Pd on the Hf site (Pd$_{\mathrm{Hf}}$) in monoclinic hafnium oxide (spin-polarized, total moment 1 μB at charge state -1 and 0 μB at charge state -2, not the lowest-energy structure but a metastable one at charge state -2) was studied in DD-r2SCAN (remark: a lower electronic state was found; the host also self-traps holes; such values missed their lab check), where its vertical emission energy if radiative (hole capture at charge -2) equals 2.73 eV and its vertical photoionization energy (hole release from charge -1) equals 4.95 eV.